Computed values

With r2SCAN+rVV10, we obtain for strontium zinc oxide (SrZnO2) (Pnma, no. 62) (partner: Pt(111), face: (0 0 1)) a DFT (r2SCAN+rVV10) work of adhesion to the platinum (111) surface of 1.74 J/m^2.